Simulation summary

Crystal & Symmetry & Method & Layer strain upon isolation from the bulk [%] & Interlayer spacing in the crystal [Å] & Nearest atom-pair distance across the interlayer gap [Å] \\
\hline
Ba$_4$O$_3$ & R$\bar{3}$m, no. 166 & r2SCAN+rVV10 & 0.0 & 13.53 & 4.84 \\
Sr$_2$NiZn & R3m, no. 160 & r2SCAN+rVV10 & 0.8 & 7.90 & 4.54 \\
Cu$_5$SeS$_2$ & I4/mmm, no. 139 & r2SCAN+rVV10 & -0.6 & 8.79 & 3.56 \\
BaSrCu$_2$ & P6$_3$mc, no. 186 & r2SCAN+rVV10 & -0.3 & 8.01 & 4.66 \\
Pu2TeCl2 & R-3m & r2SCAN+rVV10 & -0.3 & 9.40 & 3.65 \\
Ni$_2$SnTe$_2$ & P6$_3$/mmc, no. 194 & r2SCAN+rVV10 & -2.0 & 7.98 & 3.66 \\
Nb5Se2 & I4/mmm & r2SCAN+rVV10 & -0.2 & 11.70 & 3.66 \\
NbRhS$_4$ & Pmn2$_1$, no. 31 & r2SCAN+rVV10 & 0.0 & 5.86 & 3.47 \\
Zr$_2$GeSiTe$_2$ & P$\bar{4}$m2, no. 115 & r2SCAN+rVV10 & -0.6 & 9.78 & 3.90 \\
LaYGeCl$_2$ & P3m1, no. 156 & r2SCAN+rVV10 & -0.6 & 9.03 & 3.59 \\
MoTeS & P6$_3$mc, no. 186 & r2SCAN+rVV10 & 0.0 & 6.58 & 3.76 \\
Ba2IrGa & R3m & r2SCAN+rVV10 & 1.4 & 8.71 & 5.05 \\
Sc$_2$S$_2$BrCl & Pmm2, no. 25 & r2SCAN+rVV10 & -0.2 & 7.65 & 3.75 \\
Pt$_2$RhTe$_6$ & P$\bar{3}$1m, no. 162 & r2SCAN+rVV10 & -3.4 & 5.29 & 3.46 \\
Zr2SbSe2 & R-3m & r2SCAN+rVV10 & 0.0 & 9.64 & 3.76 \\
TaBTe & R$\bar{3}$m, no. 166 & r2SCAN+rVV10 & 0.0 & 10.60 & 4.03 \\
Ta2MoS6 & Cm & r2SCAN+rVV10 & 0.0 & 6.11 & 3.54 \\
LaGeI & P$\bar{3}$m1, no. 164 & r2SCAN+rVV10 & 0.0 & 11.65 & 4.21 \\
Ta2MoSeS5 & Cm & r2SCAN+rVV10 & 0.0 & 6.18 & 3.50 \\
AgSb$_2$Te$_4$ & R$\bar{3}$m, no. 166 & r2SCAN+rVV10 & -0.1 & 13.54 & 3.83 \\
Ta5Te2 & I4/mmm & r2SCAN+rVV10 & 0.3 & 12.54 & 4.08 \\
MnRhBi$_3$ & Cmmm, no. 65 & r2SCAN+rVV10 & -0.7 & 6.88 & 3.67 \\
BaNiSi & P4/nmm, no. 129 & r2SCAN+rVV10 & 0.5 & 9.88 & 5.09 \\
Pr$_2$GeBrCl & P3m1, no. 156 & r2SCAN+rVV10 & -0.4 & 9.49 & 3.74 \\